crystal  case  method  remark  Si 2p core-level shift with respect to the mean binding energy in the silicon interior [eV]  initial-state Si 2p CLS (vs. Si interior average) [eV]  core-hole screening contribution to the Si 2p shift with respect to the average line inside the elemental silicon [eV]
nitrided SiO2 on Si(110)  Si atom (bonded to 4 Si at 2.31 to 2.41 Å; 0.9 Å into the Si from the interface) in a stack  PBEsol ΔSCF on HSE06 geometries  atoms' shifts narrowly missed their lab check; one small model of the interface; the frozen core made Si's shifts 12% too large in test molecules  -0.18  -0.33  0.15